First-principles data

When trigonal PtS6Sn2 (space group P-31m, trigonal) is calculated with rVV10, the bulk modulus B is 38 GPa.